Computed values

crystal; space group; theory; result
Cd(H2PO3)2·H2O; P-1, #2; r2SCAN+rVV10; "electron mass within layers 1.4 m_e; electron density of states mass 2.6 m_e; effective density of conduction states at 300 K 1.1e+20 per cm³; distance to the next conduction band 0.72 eV; hole mass 4.2 m_e; hole mass within layers 4.8 m_e"
GaTeBr; Cmc21, #36; r2SCAN+rVV10; "electron mass within layers 0.33 m_e; electron density of states mass 1.1 m_e; effective density of conduction states at 300 K 2.8e+19 per cm³; distance to the next conduction band 0.06 eV; hole mass 0.76 m_e; hole mass within layers 0.55 m_e"
LiTiCl4; P2/m; r2SCAN+U+rVV10; "electron mass within layers 11 m_e; electron density of states mass 14 m_e; effective density of conduction states at 300 K 1.3e+21 per cm³; distance to the next conduction band of its spin 0.01 eV; hole mass 4.9 m_e; hole mass within layers 3.3 m_e"
ordered Hf0.5Ti0.5S3; Pm, #6; r2SCAN+rVV10; "electron mass within layers 0.67 m_e; electron density of states mass 1.6 m_e; effective density of conduction states at 300 K 5.2e+19 per cm³; distance to the next conduction band 0.68 eV; hole mass 0.86 m_e; hole mass within layers 0.58 m_e"
ZnV2Cl6; C2/m; r2SCAN+U+rVV10; "electron mass within layers 0.62 m_e; electron density of states mass 0.63 m_e; effective density of conduction states at 300 K 1.3e+19 per cm³; distance to the next conduction band of its spin 0.16 eV; hole mass 13 m_e; hole mass within layers 11 m_e"
MgPbAt4; C2/m; r2SCAN+rVV10; "electron mass within layers 0.22 m_e; electron density of states mass 0.49 m_e; effective density of conduction states at 300 K 8.5e+18 per cm³; distance to the next conduction band 0.44 eV; hole mass 0.74 m_e; hole mass within layers 0.64 m_e"
C6H6N4O3Pb; P21/c, #14; r2SCAN+rVV10; "electron mass within layers 5.0 m_e; electron density of states mass 7.4 m_e; effective density of conduction states at 300 K 5e+20 per cm³; distance to the next conduction band 0.00 eV; hole mass 2.5 m_e; hole mass within layers 1.7 m_e"
Ca2CdBr6; C2/m; r2SCAN+rVV10; "electron mass within layers 0.41 m_e; electron density of states mass 0.43 m_e; effective density of conduction states at 300 K 7e+18 per cm³; distance to the next conduction band 1.49 eV; hole mass 1.6 m_e; hole mass within layers 4.3 m_e"